First-principles data

r2SCAN shifted to the HSE06 gap run on LiAgHgCl₄ [Imma] finished: refractive index along the a axis at 589 nm = 1.99, n (E ∥ b, λ = 589 nm) = 2.05, index of refraction for c-polarized light (589 nm) = 2.03
r2SCAN shifted to the HSE06 gap with spin–orbit coupling run on Bi₂SeS₂ [R3̄m] finished: refractive index at 589 nm (E ⊥ c) = 5.11, index of refraction for c-polarized light (589 nm) = 4.63
r2SCAN shifted to the HSE06 gap run on K₂MgO₂ [Ibam] finished: refractive index along the a axis at 589 nm = 1.68, n (E ∥ b, λ = 589 nm) = 1.65, index of refraction for c-polarized light (589 nm) = 1.67
r2SCAN shifted to the HSE06 gap run on RbSrH₂F [P4/mmm] finished: refractive index at 589 nm (E ⊥ c) = 1.62, index of refraction for c-polarized light (589 nm) = 1.60
r2SCAN+U shifted to the HSE06 gap run on BiMoO₄ [Pnc2] finished: refractive index along the a axis at 589 nm = 2.82, n (E ∥ b, λ = 589 nm) = 2.89, index of refraction for c-polarized light (589 nm) = 2.44
r2SCAN+rVV10 shifted to the HSE06 gap run on C₁₂H₁₂Cl₂N₂Pt [C2/c] finished: refractive index at 589 nm in a direction 3° from the a axis = 1.65, n (E ∥ b, λ = 589 nm) = 2.14, principal refractive index at 589 nm (axis nearly normal to the ab plane) = 2.31
r2SCAN shifted to the HSE06 gap run on Na₂Sn₂Ge₂O₇ [P3̄] finished: refractive index at 589 nm (E ⊥ c) = 2.11, index of refraction for c-polarized light (589 nm) = 1.91
r2SCAN+U shifted to the HSE06 gap run on SrMn₂(P₂O₇)₂ [P1̄] finished: RI at 589 nm (vibration direction 42° from b) = 1.68, refractive index at 589 nm in a direction 55° from the a axis = 1.76, refractive index at 589 nm in a direction 45° from the a axis = 1.82
r2SCAN+rVV10 shifted to the HSE06 gap run on Ba₂HCl₃ [Ibam] finished: refractive index along the a axis at 589 nm = 1.82, n (E ∥ b, λ = 589 nm) = 1.83, index of refraction for c-polarized light (589 nm) = 1.82
r2SCAN shifted to the HSE06 gap run on CsLiMnS₂ [I4̄m2] finished: refractive index at 589 nm (E ⊥ c) = 2.14, index of refraction for c-polarized light (589 nm) = 2.01
r2SCAN shifted to the HSE06 gap run on NbAsO4 [P-1] finished: refractive index at 11° from [001] at a wavelength of 589 nm = 2.17, refractive index at 589 nm in a direction 43° from the a axis = 2.25, RI at 589 nm (vibration direction 39° from b) = 2.34
r2SCAN shifted to the HSE06 gap run on K₃Sr₂TcO₆ [C2/m] finished: n (E ∥ b, λ = 589 nm) = 0.37, refractive index at 589 nm in a direction 19° from the a axis = 1.81, refractive index at 38° from [001] at a wavelength of 589 nm = 1.98
r2SCAN+U shifted to the HSE06 gap run on FeNpTiO₆ [P4₂nm] finished: refractive index at 589 nm (E ⊥ c) = 2.63, index of refraction for c-polarized light (589 nm) = 2.97
r2SCAN shifted to the HSE06 gap run on Sc₆PuO₁₂ [R3̄] finished: refractive index at 589 nm (E ⊥ c) = 2.18, index of refraction for c-polarized light (589 nm) = 2.11
r2SCAN shifted to the HSE06 gap run on La₃BeCrS₇ [P6₃] finished: refractive index at 589 nm (E ⊥ c) = 2.80, index of refraction for c-polarized light (589 nm) = 2.89
r2SCAN+rVV10 shifted to the HSE06 gap run on C₁₂H₈F₁₂I₂N₂ [P1̄] finished: RI at 589 nm (vibration direction 30° from b) = 1.55, refractive index at 37° from [001] at a wavelength of 589 nm = 1.57, refractive index at 589 nm in a direction 49° from the a axis = 1.79
r2SCAN+U shifted to the HSE06 gap run on K₂Fe(SeO₄)₂·2H₂O [P1̄] finished: refractive index at 15° from [001] at a wavelength of 589 nm = 1.65, RI at 589 nm (vibration direction 35° from b) = 1.69, refractive index at 589 nm in a direction 38° from the a axis = 1.70
r2SCAN+rVV10 shifted to the HSE06 gap run on LiSrTeBr [R3̄m] finished: refractive index at 589 nm (E ⊥ c) = 2.16, index of refraction for c-polarized light (589 nm) = 2.14
r2SCAN+rVV10 shifted to the HSE06 gap run on C₉H₆CoN₆O₂ [C2/m] finished: refractive index (589 nm, nearly ⊥ bc plane) = 1.78, n (E ∥ b, λ = 589 nm) = 1.87, refractive index at 10° from [001] at a wavelength of 589 nm = 2.01
r2SCAN+rVV10 shifted to the HSE06 gap run on KHgAuS₂ [P2/c] finished: refractive index along the a axis at 589 nm = 2.52, n (E ∥ b, λ = 589 nm) = 2.53, index of refraction at 589 nm for light polarized perpendicular to the ab-plane = 2.64
r2SCAN+rVV10 shifted to the HSE06 gap run on PbSnTe₂ [R3m] finished: refractive index at 589 nm (E ⊥ c) = 5.39, index of refraction for c-polarized light (589 nm) = 5.25
r2SCAN shifted to the HSE06 gap run on NaLi₂AsO₄ [Pmn2₁] finished: refractive index along the a axis at 589 nm = 1.62, n (E ∥ b, λ = 589 nm) = 1.63, index of refraction for c-polarized light (589 nm) = 1.63
r2SCAN+rVV10 shifted to the HSE06 gap run on Tl4I3F [Immm] finished: refractive index along the a axis at 589 nm = 2.53, n (E ∥ b, λ = 589 nm) = 2.54, index of refraction for c-polarized light (589 nm) = 2.49
r2SCAN+rVV10 shifted to the HSE06 gap run on Na₂Sr₂USe₆ [C2/m] finished: refractive index at 9° from [001] at a wavelength of 589 nm = 2.65, refractive index (589 nm, nearly ⊥ bc plane) = 2.72, n (E ∥ b, λ = 589 nm) = 2.81